Calculated properties

When gaseous MoCl5(SMe) (name: pentachloro(methanethiolato)molybdenum) is calculated with r²SCAN-D4//ωB97X-D3(BJ) (remark: not checked against measurements; this method's vertical and adiabatic electronic energies are in an impossible order, so at least one is poor), the AEA is 4.39 eV and the E(neutral) − E(anion) at the anion's equilibrium geometry is 4.16 eV.
When gaseous TaCl2(OH) (name: dichloro(hydroxo)tantalum) is calculated with PBE0-D3(BJ)//ωB97X-D3(BJ) (remark: not checked against measurements; a ground state's spin is unsure), the EA_ad (rearranged anion structure) is 0.92 eV.
When gaseous As(OH)(OiPr) (name: hydroxo(isopropoxo)arsenic) is calculated with ωB97M-V//ωB97X-D3(BJ) (remark: not checked against measurements), the AEA is 0.91 eV.
When gaseous Ti(O)H (name: hydridooxotitanium) is calculated with ωB97M-V//ωB97X-D3(BJ), the AEA is 1.05 eV.
When gaseous Mn(SiH3)(CO)4 (name: tetracarbonyl(silyl)manganese) is calculated with ωB97M-V//ωB97X-D3(BJ) (remark: not checked against measurements; far from the other functionals), the AEA is 2.34 eV.
When gaseous AlCl3(thf) (name: trichloro(tetrahydrofuran)aluminium) is calculated with CCSD(T)//ωB97X-D3(BJ) (remark: not checked against measurements; the ion is at best metastable; a dipole-bound anion wouldn't show in this basis), the adiabatic electron affinity (AEA) with the anion as a loose complex of fragments is 0.04 eV.
When gaseous VCl2(NEt2) (name: dichloro(diethylamido)vanadium) is calculated with ωB97M-V//ωB97X-D3(BJ) (remark: not checked against measurements; a structure keeps a stray imaginary mode), the AEA is 1.85 eV.
We ran PBE0-D3(BJ)//ωB97X-D3(BJ) on gaseous TaO(OH) (name: hydroxooxotantalum) (remark: not checked against measurements; lacks much of the ion's spin-orbit lowering) and found that its AEA is 1.13 eV.
When gaseous V(SiH3)3 (name: tris(silyl)vanadium) is calculated with B2GP-PLYP-D3(BJ)//ωB97X-D3(BJ) (remark: not checked against measurements; spin-contaminated), the EA_ad (rearranged anion structure) is 2.57 eV.
When gaseous AlMe2(NHtBu) (name: (tert-butylamido)dimethylaluminium) is calculated with CCSD(T)//ωB97X-D3(BJ) (remark: not checked against measurements; the ion is at best metastable), the AEA is -0.19 eV and the E(neutral) − E(anion) at the anion's equilibrium geometry is 0.48 eV.
When gaseous Pt(allyl)2 (name: bis(allyl)platinum) is calculated with CCSD(T)//ωB97X-D3(BJ) (remark: not checked against measurements; the ion is at best metastable), the EA_ad (rearranged anion structure) is -0.13 eV and the vertical detachment energy (VDE) of the structurally rearranged anion is 0.34 eV.
We ran B2GP-PLYP-D3(BJ)//ωB97X-D3(BJ) on gaseous Cu(nacnac)(OH2) (name: aqua(N,N'-dimethyl-2,4-pentanediiminato)copper) (remark: not checked against measurements; the ion is at best metastable; a dipole-bound anion wouldn't show in this basis) and found that its adiabatic electron affinity (AEA) with the anion as a loose complex of fragments is -0.11 eV.
We ran CCSD(T)//ωB97X-D3(BJ) on gaseous SbMe2(OSiMe3) (name: dimethyl(trimethylsiloxo)antimony) (remark: not checked against measurements; the ion is at best metastable) and found that its AEA is 0.00 eV and its E(neutral) − E(anion) at the anion's equilibrium geometry is 1.21 eV.
We ran CCSD(T)//ωB97X-D3(BJ) on gaseous Ta(O)H (name: hydridooxotantalum) (remark: not checked against measurements; a ground state's spin is unsure; spin-contaminated; lacks much of the ion's spin-orbit lowering) and found that its AEA is 1.49 eV.
We ran CCSD(T)//ωB97X-D3(BJ) on gaseous AsMe2(OtBu) (name: (tert-butoxy)dimethylarsine) (remark: not checked against measurements; the ion is at best metastable) and found that its AEA is -0.63 eV and its E(neutral) − E(anion) at the anion's equilibrium geometry is 1.06 eV.
We ran PBE0-D3(BJ)//ωB97X-D3(BJ) on gaseous CuClBr (name: bromochlorocopper) (remark: the double hybrid and the other functionals disagree) and found that its AEA is 3.94 eV.
When gaseous AlMe2(iPr-amd) (name: (N,N'-diisopropylacetamidinato)dimethylaluminium) is calculated with PBE0-D3(BJ)//ωB97X-D3(BJ) (remark: not checked against measurements; the ion is at best metastable; a dipole-bound anion wouldn't show in this basis), the AEA is -0.59 eV.
We ran ωB97M-V//ωB97X-D3(BJ) on gaseous CoCp(CO)(N2) (name: carbonyl(cyclopentadienyl)(dinitrogen)cobalt) (remark: not checked against measurements; the double hybrid and the other functionals disagree; a ground state's spin is unsure; spin-contaminated) and found that its adiabatic electron affinity (AEA) with the anion as a loose complex of fragments is 0.82 eV.
We ran ωB97M-V//ωB97X-D3(BJ) on gaseous Sc(OAc)3 (name: tris(acetato)scandium) (remark: not checked against measurements; the ion is at best metastable) and found that its AEA is -0.29 eV and its E(neutral) − E(anion) at the anion's equilibrium geometry is 1.41 eV.
When gaseous TiF4(NCMe) (name: (acetonitrile)tetrafluorotitanium) is calculated with r²SCAN-D4//ωB97X-D3(BJ) (remark: not checked against measurements; the ion may have a lower form), the adiabatic electron affinity (AEA) with the anion as a loose complex of fragments is 1.15 eV.
We ran ωB97M-V//ωB97X-D3(BJ) on gaseous P(NEtMe)(OH) (name: (ethylmethylamido)(hydroxo)phosphorus) (remark: not checked against measurements) and found that its AEA is 0.57 eV.
We ran PBE0-D3(BJ)//ωB97X-D3(BJ) on gaseous RhO3 (name: rhodium trioxide) (remark: the double hybrid and the other functionals disagree) and found that its AEA is 3.71 eV.
When gaseous SbMe(NiPr2) (name: (diisopropylamido)(methyl)antimony) is calculated with ωB97M-V//ωB97X-D3(BJ) (remark: not checked against measurements), the AEA is 1.01 eV.
We ran CCSD(T)//ωB97X-D3(BJ) on gaseous VCp(OH) (name: (cyclopentadienyl)(hydroxo)vanadium) (remark: not checked against measurements; the ion is at best metastable) and found that its AEA is -0.25 eV and its E(neutral) − E(anion) at the anion's equilibrium geometry is 0.37 eV.